Calculated properties

r²SCAN+rVV10 run on bare Pd(111), surface Pd atom (bonded to 12 Pd; 2.2 Å below the surface's top heavy atom; one of 16 alike) finished: shortest bond length Pd-Pd = 2.74 Å, longest bond length Pd-Pd = 2.76 Å